## monoclinic ordered PbSnTe0.5SSe0.5 in Cm
EV93 results
remark: doubtful
direction-averaged hole mass mh (harmonic mean): 0.132 m0

## tetragonal K4TlF5 in I4
r²SCAN results
remark: doubtful
direction-averaged hole mass mh (harmonic mean): 1.214 m0

## hexagonal Ba2CaCl6 in P-62m
r²SCAN+D3(BJ) results
direction-averaged hole mass mh (harmonic mean): 1.221 m0

## orthorhombic TlGaAl3As5 in Imm2
GGA-PBEsol results
direction-averaged hole mass mh (harmonic mean): 0.109 m0
Hill-averaged shear modulus GH: 35.04 GPa
VRH-averaged elastic modulus E: 89.25 GPa
ν (Hill average): 0.274
speed of sound (longitudinal, polycrystalline): 4.729 km/s

## YBiO4 in C2/c
GGA-PBEsol results
remark: doubtful: two programs disagree under PBEsol
direction-averaged hole mass mh (harmonic mean): 2.776 m0

## AgInSe2O8 in C2/m
HSE results
remark: doubtful
direction-averaged hole mass mh (harmonic mean): 3.490 m0

## Rb3YI6 in R-3
HSE results
remark: doubtful
direction-averaged hole mass mh (harmonic mean): 1.030 m0

## tetragonal CsLiCdS2 in I-4m2
LAK results
direction-averaged hole mass mh (harmonic mean): 0.987 m0